First-principles data

- MoF₆ on O-precovered Mo(110) (half monolayer, threefold hollows, 2×1 periodicity), intact molecule, surface coverage 0.89 nm^-2: vdW-DF2 (remark: partly dissociated, with a bond stretched by over 18%; at best metastable, as a reacted form is lower in r2SCAN+rVV10; a bond of the surface opens) shortest bond from adsorbate F to surface Mo 2.25 Å